First-principles data

According to r²SCAN, cubic Dy₂O₃ has a mass-specific heat capacity at room temperature of 0.276 J/(g K).